Calculated properties

| Compound | Symmetry | System | Method | Remark | Result |
|---|---|---|---|---|---|
| Ti2ZrTa2Si5 | R3m | - | r2SCAN+D3(BJ)-ATM | - | average DOS within approximately ±0.2 eV of the Fermi level 0.518 states/eV per atom |
| Al3Cu2Co | P4/mmm | - | PBEsol | - | average DOS within approximately ±0.2 eV of the Fermi level 0.343 states/eV per atom; spin polarization near the Fermi level -17.91 %; maximum atom-resolved spin moment 0.460 Bohr magnetons |
| WGeSi | Cmcm | - | RPBE | doubtful | average DOS within approximately ±0.2 eV of the Fermi level 0.169 states/eV per atom |
| L12 Pd3La | - | -3% biaxial strain in the (001) plane, other dimensions held | LDA (VWN) | doubtful | average DOS within approximately ±0.2 eV of the Fermi level 0.227 states/eV per atom |
| SnIn | P6_3/mmc | -0.5% biaxial strain in the (11-20) plane | PBEsol | doubtful | average DOS within approximately ±0.2 eV of the Fermi level 0.552 states/eV per atom; mean carrier speed at the Fermi energy 10.75 10⁵ m/s |
| PtNbSe4 | P2/m | at 8 GPa | PBE+D3(BJ) | - | average DOS within approximately ±0.2 eV of the Fermi level 0.688 states/eV per atom |
| TaNb2C3 | P-3m1 | - | PBEsol | - | average DOS within approximately ±0.2 eV of the Fermi level 0.343 states/eV per atom |
| hcp aluminum | - | started as hcp | LAK | - | average DOS within approximately ±0.2 eV of the Fermi level 0.382 states/eV per atom; mean carrier speed at the Fermi energy 15.17 10⁵ m/s; energy relative to the face-centred cubic (fcc) structure 38.13 meV atom⁻¹ |
| GaAgOS | P3m1 | - | r²SCAN | - | average DOS within approximately ±0.2 eV of the Fermi level 0.363 states/eV per atom; mean carrier speed at the Fermi energy 2.698 10⁵ m/s |
| InGaAs2 | P4/mmm | - | PW91 | - | average DOS within approximately ±0.2 eV of the Fermi level 0.372 states/eV per atom; mean carrier speed at the Fermi energy 9.095 10⁵ m/s |
| Al5Ta3 | Pmmm | - | PBEsol | - | average DOS within approximately ±0.2 eV of the Fermi level 0.500 states/eV per atom |
| AlB2-type molybdenum diboride | - | - | PBEsol | - | average DOS within approximately ±0.2 eV of the Fermi level 0.487 states/eV per atom; mean carrier speed at the Fermi energy 6.532 10⁵ m/s |